First-principles data

formula & symmetry & functional & E$_{exf}$ per unit area [meV/Å^2] & energy cost per atom of exfoliating a layer [meV per atom] & exfoliation energy of the unrelaxed monolayer [meV/Å^2] & depth of the monolayer valence band maximum below the vacuum level [eV] \\
\hline
Mn$_{2}$ZrF$_{8}$·6H$_{2}$O & No. 15 & r²SCAN+U+rVV10 & 43.9 & 68 & 55.3 & 5.39 \\